DFT results

We ran RPBE//rev-vdW-DF2 on the reaction Ru(C6H6)(chd)* + O* → Ru(chd)* + cyclo[CH(O)CHCHCHCHCH]* on Ru(10-11) (chd: 1,3-cyclohexadiene) (remark: only an estimate, as no saddle converged) and found that its activation barrier from the separately adsorbed reactants is 1.15 eV. When the reaction ZrF4* + SiI3* → ZrF3* + SiFI3* on Si-terminated ZrSi2(021) (axes c < a < b) is calculated with r²SCAN+rVV10//rev-vdW-DF2 (remark: the same calculation in rev-vdW-DF2 missed its lab check; further bonds break past the saddle), the activation barrier from the separately adsorbed reactants is 1.01 eV. We ran RPBE//rev-vdW-DF2 on the reaction IrCp(CO)2* + O* → Ir(cyclo[CCHCHCHCH])(CO)2* + OH* on Ir(111) precovered with 5.0 O per nm² (1.61 nm² cell) (remark: an adsorbate's ring lies on the surface, and has nearly left its metal) and found that its activation barrier from the separately adsorbed reactants is 0.94 eV. When the reaction Ru(Me-amd)2(CO)2* + H* → Ru(Me-amd)(CO)2* + HMe-amd* on Al/Ru-terminated RuAl(110) (HMe-amd: N,N'-dimethylacetamidine, Me-amd: N,N'-dimethylacetamidinate) is calculated with RPBE//rev-vdW-DF2 (remark: only an estimate, as no saddle converged), the activation barrier from the separately adsorbed reactants is 0.87 eV. When the surface reaction MoO₂I₂(ads) + Al(ads) → MoO₂I(ads) + AlI(ads) on Mo(111) is calculated with optB88-vdW//rev-vdW-DF2 (remark: the same calculation in rev-vdW-DF2 missed its lab check; a bond is so stretched that an adsorbate may be little more than its pieces; the barrier may be far too high, as the path may not begin at the reactant's lowest pose), the activation barrier from the separately adsorbed reactants is 1.06 eV. We ran optB88-vdW//rev-vdW-DF2 on Al(CH₃)₂* + CuCl* → Al(CH₃)₂Cl* + Cu* over Al/Cu-terminated η2-CuAl(001), axes labelled so that b < c < a (remark: the same calculation in rev-vdW-DF2 missed its lab check) and found that its activation barrier from the separately adsorbed reactants is 0.32 eV. When AlI₃* + NiCl₂* → AlClI₃* + NiCl* on NiAl(100) (Al termination) is calculated with optB88-vdW//rev-vdW-DF2 (remark: the same calculation in rev-vdW-DF2 missed its lab check; close to its periodic image, so may depend on the cell's size; further bonds break past the saddle), the activation barrier from the separately adsorbed reactants is 0.45 eV. When the reaction Ti(Cp)* + H* → Ti* + CpH* on Si/Ti-terminated C54-TiSi2(131) (axes a < b < c) is calculated with optB88-vdW//rev-vdW-DF2 (remark: the same calculation in rev-vdW-DF2 missed its lab check; only an estimate, as no saddle converged), the activation barrier from the separately adsorbed reactants is 2.50 eV. We ran r²SCAN+rVV10//rev-vdW-DF2 on the reaction NH₂* + O* → NH* + OH* on Mo/Si-terminated tetragonal MoSi₂(110) (remark: the same calculation in rev-vdW-DF2 missed its lab check) and found that its activation barrier from the separately adsorbed reactants is 1.01 eV. When the reaction of adsorbed SiCl with adsorbed H to give adsorbed HCl and adsorbed Si on the (110) surface of CoSi₂ terminated by both Co and Si is calculated with rev-vdW-DF2 (remark: this method missed its lab check), the activation barrier from the separately adsorbed reactants is 1.88 eV. We ran RPBE//rev-vdW-DF2 on the reaction Ni(EtCp)2* + O* → Ni(EtCp)* + cyclo[C(CH2CH3)(O)CHCHCHCH]* on Ni(111) (remark: the path may rise further; only an estimate, as no saddle converged) and found that its activation barrier from the separately adsorbed reactants is 0.95 eV. When the reaction Ni(Me-amd)2* + H* → Ni(Me-amd)* + HMe-amd* on Ni/Si-terminated NiSi(111) precovered with 2.6 H per nm² (1.54 nm² cell, HMe-amd: N,N'-dimethylacetamidine, Me-amd: N,N'-dimethylacetamidinate) is calculated with rev-vdW-DF2 (remark: this method missed its lab check on clean surfaces' barriers; the layer rearranges into a higher form than its reference, and a lower one may exist), the activation barrier from the separately adsorbed reactants is 1.14 eV. When the reaction Rh(hfac)(CO)2* + O* → Rh(CO)2* + CF3C(O)2CHC(CF3)O* on Rh(111) precovered with 7.6 O per nm² (1.57 nm² cell, hfac: hexafluoroacetylacetonate) is calculated with optB88-vdW//rev-vdW-DF2 (remark: the same calculation in rev-vdW-DF2 missed its lab check on clean surfaces' barriers; the layer rearranges into a higher form than its reference, and a lower one may exist; the layer has a lower arrangement that the search missed; the search may have missed a lower arrangement of the layer; the barrier may be too low, as DFT didn't follow the whole path; DFT didn't follow the whole path), the activation barrier from the separately adsorbed reactants is 2.02 eV. When the reaction of adsorbed Al(CH₃)₃ with adsorbed PtF₆ to form adsorbed Al(CH₃)₃F and PtF₅ on Pt(111) is calculated with r²SCAN+rVV10//rev-vdW-DF2 (remark: the same calculation in rev-vdW-DF2 missed its lab check; a bond is so stretched that an adsorbate may be little more than its pieces; only an estimate, as no saddle converged; the top lies below the separated reactants or products), the activation barrier from the separately adsorbed reactants is -0.03 eV. When MoBr₄* + SiH₃* → MoBr₃* + SiH₃Br* on Mo₅Si₃(110) (Si termination) is calculated with RPBE//rev-vdW-DF2 (remark: close to its periodic image, so may depend on the cell's size), the activation barrier from the separately adsorbed reactants is 1.28 eV.